BaAg2GeS4 (#121), CB electrons
functional: HSE06 with spin–orbit coupling
Seebeck coefficient at 900 K and a carrier concentration of 1e+18 cm⁻³: -457 μV/K
Seebeck coefficient at 900 K and a carrier concentration of 1e+19 cm⁻³: -264 μV/K
Seebeck coefficient at 900 K and a carrier concentration of 1e+20 cm⁻³: -108 μV/K

Ag3SbSe2S2 (C2), holes
functional: r2SCAN with spin–orbit coupling
remark: The undoped crystal's own electrons and holes change the coefficient by 10 μV/K or more up to 10¹⁸ per cm³ at 600 K and up to 10¹⁹ at 900 K, and the second set's often at heavier doping and lower temperature too. Those values, of which some even have their sign reversed, hang on the gap, and on giving electrons and holes the same relaxation time. r2SCAN usually makes a gap too narrow. HSE06 gives these bands a gap of 1.07 eV
Seebeck coefficient at 900 K and a carrier concentration of 1e+18 cm⁻³: -99 μV/K
Seebeck coefficient at 900 K and a carrier concentration of 1e+19 cm⁻³: 405 μV/K
Seebeck coefficient at 900 K and a carrier concentration of 1e+20 cm⁻³: 322 μV/K
Seebeck coefficient at 900 K and a carrier concentration of 1e+21 cm⁻³: 162 μV/K

half-Heusler ErAuSn (F-43m), electrons
functional: r2SCAN with spin–orbit coupling
remark: The undoped crystal's own electrons and holes change the coefficient by 10 μV/K or more up to 10²⁰ per cm³ at 300 K, up to 10²⁰ at 600 K and up to 10²⁰ at 900 K, and the second set's often at heavier doping and lower temperature too. Those values hang on the overlap, and on giving electrons and holes the same relaxation time. r2SCAN can close a real gap. In the DFT code and without spin-orbit coupling, HSE06 gives these bands a gap of 0.20 eV
Seebeck coefficient at 900 K and a carrier concentration of 1e+18 cm⁻³: -42 μV/K
Seebeck coefficient at 900 K and a carrier concentration of 1e+19 cm⁻³: -47 μV/K
Seebeck coefficient at 900 K and a carrier concentration of 1e+20 cm⁻³: -88 μV/K
Seebeck coefficient at 900 K and a carrier concentration of 1e+21 cm⁻³: -94 μV/K

strontium dodecahydro-closo-dodecaborate (SrB12H12) (#159), free holes
functional: r2SCAN with spin–orbit coupling
remark: The holes are so heavy that they may hop rather than move in bands, which the calculation assumes
Seebeck coefficient at 900 K and a carrier concentration of 1e+18 cm⁻³: 867 μV/K
Seebeck coefficient at 900 K and a carrier concentration of 1e+19 cm⁻³: 668 μV/K
Seebeck coefficient at 900 K and a carrier concentration of 1e+20 cm⁻³: 470 μV/K
Seebeck coefficient at 900 K and a carrier concentration of 1e+21 cm⁻³: 270 μV/K